Calculated properties

- cubic Sn4As3P (Pm-3m, cubic), Sb_As, 1 out of 12: GGA-PBEsol density of states N(E) averaged over approximately EF ± 0.4 eV 0.357 states/eV per atom
- orthorhombic HfTiN2 (Pmmn, orthorhombic): SevenNet-0 (machine-learned potential) minimum optical phonon frequency ω_min at the Γ point (imaginary modes negative) 91.53 cm⁻¹
- BaSrZr2O6 (Pmn21): GGA-PBE atomic volume 14.7 A^3/atom
- tetragonal Al2SbP (P-4m2, tetragonal): r²SCAN (remark: doubtful: it includes the strain energy of another functional's geometry) ΔE_mix vs. F-43m AlP and F-43m AlSb 76.63 meV atom⁻¹
- hcp Co, Fe_Co, 1 out of 36: GGA-PBEsol substitution energy E_sub 0.17 eV
- tetragonal Sr2RuHfO6 (I4/m, tetragonal), F_O (4-fold site), 16.7% F doping: GGA-PBE (remark: doubtful: the average over energy may be far from the value at the Fermi level itself, and can even change the other way) density of states N(E) averaged over approximately EF ± 0.4 eV 0.307 states/eV per atom, spin polarization around the Fermi energy -70.92 %
- rhombohedral Ga2SeS (R3m, rhombohedral), nanosheet, 3-layer slab: PBE+D3(BJ) mean nearest-neighbour distance 2.409 Å, thickness t measured between outermost atomic centres 20.37 Å, average interlayer spacing 7.823 Å
- orthorhombic HfSnO4 (Cmmm, orthorhombic), neutral Hf_Sn, calculated in a cell of 24 atoms: LDA calculated largest Eg near the Fermi energy 2.601 eV, calculated HOMO-LUMO gap 2.601 eV
- rhombohedral InGaPAs (R3m, rhombohedral), neutral v_Ga, 28-atom cell, chemical potentials of the pure elements: PET-OMat-S (machine-learned potential) formation energy E_f 2.04 eV
- tetragonal AuCuAl4 (100) surface (I422, tetragonal), 6.1 Å thick film: GGA-PBE work function Φ 4.54 eV
- sudburyite (PdSb) (P6_3/mmc, hexagonal), (10-10) surface, 10.6 Å thick film: GGA-PBE γ_surf 0.71 J/m²
- monoclinic Ga4GeS8 (C2/m, monoclinic): GGA-PBE (remark: doubtful) unit cell dimension a 17.50 Å, c-axis length 12.61 Å, minimum nearest-neighbour distance 2.241 Å
- trigonal MgCdSe2 (11-20) surface (P3m1, trigonal), 8.5 Å thick film: GGA-PBEsol ionization potential 6.04 eV
- In4Te3S, nanosheet: r²SCAN mean nearest-neighbour distance 2.727 Å, thickness t measured between outermost atomic centres 5.665 Å, unit cell dimension a 4.229 Å, cell length b 7.295 Å, average nearest-neighbor distance around Te (CN = 3) 2.839 Å
- cubic BeCo (Pm-3m, cubic): GGA-PBEsol unit cell dimension a 2.565 Å, density 6.688 g/cm3, mean nearest-neighbour distance 2.221 Å, average nearest-neighbor distance around Be (CN = 8) 2.221 Å [lab value: a = 2.624 Å (B2), density 6.307 g/cm³ (X-ray density)]
- rhombohedral CdZnSi2O6 (R3, rhombohedral), neutral Cd_Zn, calculated in a cell of 40 atoms: GGA-PBEsol average nearest-neighbor outward relaxation at the defect site 0.093 Å, maximum host-atom displacement 0.093 Å
- rhombohedral GeSb2Te4 (R3m, rhombohedral), nanosheet, 1 layer thick: rev-vdW-DF2 calculated band gap 0.38 eV
- trigonal MgZnTe2 (11-20) surface (P3m1, trigonal), 13.4 Å thick film: PW91 (remark: doubtful: it includes the strain energy of another functional's geometry) γ_surf 0.28 J/m²
- trigonal TiTaNb2N4 (P3m1, trigonal), Bi_Ta, 1 out of 4: r²SCAN density of states N(E) averaged over approximately EF ± 0.4 eV 0.306 states/eV per atom
- orthorhombic Mg5ZnO6 (Cmmm, orthorhombic), neutral Zn_Mg (site 2 of 3), 24-atom cell, chemical potentials of the pure elements: SevenNet-l3i5 (machine-learned potential) formation energy E_f 2.79 eV
- BiSb3Se3Te3 (Cm), neutral Sb-on-Se antisite (next to 3 Bi and 3 Sb), 30-atom cell, from the pure elements: PBEsol+D3(BJ) (remark: doubtful: it includes the strain energy of another functional's geometry) formation energy E_f 1.34 eV
- trigonal WHfS2Se2 (P3m1, trigonal), Sb_Hf, 1 out of 4: rev-vdW-DF2 density of states N(E) averaged over approximately EF ± 0.4 eV 0.211 states/eV per atom
- trigonal CdZn2O3 (P3m1, trigonal): GGA-PBE calculated HOMO-LUMO gap 0.000 eV
- Cu (Fm-3m), (110) surface, 8.9 Å film: GGA-PBEsol density of states N(E) averaged over approximately EF ± 0.2 eV 0.285 states/eV per atom
- orthorhombic TaNbN2 (Imm2, orthorhombic): r²SCAN ΔHf -1.34 eV per atom
- cubic MnS2 (Pa-3, cubic), Fe_Mn, 25% Fe doping: GGA-PBE density of states N(E) averaged over approximately EF ± 0.4 eV 0.448 states/eV per atom, spin polarization around the Fermi energy -87.38 %, net spin magnetisation per cell 3.013 μB, largest on-site spin moment 1.177 μB
- rhombohedral MgAl2N2 (11-20) surface (R-3m, rhombohedral), 7.6 Å thick film: HSE ionization potential 4.32 eV
- tetragonal Ta2Si (101) surface (I4/mcm, tetragonal), 9.8 Å thick film: PET-OMat-S (machine-learned potential) γ_surf 2.52 J/m²
- wurtzite SiGe (11-20) surface, H-terminated 9.9 Å slab: LDA ionization potential 4.67 eV
- Sn3GeTe3SSe4, nanosheet: GGA-PBEsol (remark: doubtful) work function Φ 4.98 eV
- hexagonal ZnTe (10-10) surface (P6_3mc, hexagonal), 8.7 Å thick film: GGA-PBEsol ionization potential 4.39 eV [lab value: ZnTe (phase not stated): ionisation energy 5.76 eV (photothreshold)]
- rock salt AlAs (001) surface (Fm-3m, cubic), 5.2 Å thick film: PET-OMAD-S (machine-learned potential) γ_surf 0.32 J/m²